Mn₂Fe₃Al₄ in P3̄m1, trigonal, at 8 gigapascals
functional: WC
total magnetic moment per atom: 0.65 μ_B/atom